| compound | space group | method | remark | barrier to splitting gaseous H2 in r2SCAN [eV] | transition-state energy for splitting H2 in r2SCAN [eV] | energy of H2's fragments side by side in r2SCAN [eV] |
|---|---|---|---|---|---|---|
| Zr3Si4SbSe(001) | Amm2 | DFT-r2SCAN | on the first side of (001), next to Se and Zr | 1.93 | 1.93 | 1.66 |